Calculations on TlCdBr2Cl [P4/mmm] with r2SCAN+rVV10 yield an energy above the convex hull of 80 meV per atom, an energy of cohesion of 2.66 eV atom⁻¹, a volumetric mass density of 5.63 g/cm3 and a formation energy per atom including spin-orbit coupling of -1.027 eV atom⁻¹.

With r²SCAN, we obtain for Ba2Pt4ZnSb3 [P-4m2] an electric field gradient (EFG) Vzz at barium nuclei of 1.75 ×10²¹ V/m², an EFG asymmetry parameter η at the Ba site of 0.24, a magnitude of e²qQ/h at the Ba site of 9.99 MHz, a maximum barium nuclear quadrupole resonance (NQR) frequency of 5.05 MHz, an electric field gradient (EFG) Vzz at zinc nuclei of 3.93 ×10²¹ V/m² and an EFG asymmetry parameter η at the Zn site of 0.00.

With r2SCAN+rVV10 shifted to the HSE06 gap, we obtain for CsCuCl2F [Fmmm] a refractive index in the long-wavelength limit of 2.03, an ε∞ of 4.14, a real part of the complex refractive index at 589 nm of 2.29, an optical birefringence (λ → ∞) of 0.695, a birefringence at 589 nm of 1.105 and a photon energy at which the direct absorption coefficient reaches 1 μm⁻¹ of 2.63 eV.

Calculations on TlSr2YBr8 [P2/m] with r2SCAN+SOC yield a magnitude of the valence-band spin splitting of 0.00 meV, a valence-band spin-splitting coefficient α of 0.00 eV Å, a spin-orbit-induced spin splitting in the conduction band of 0.00 meV and a spin-splitting parameter α of the conduction band of 0.00 eV Å.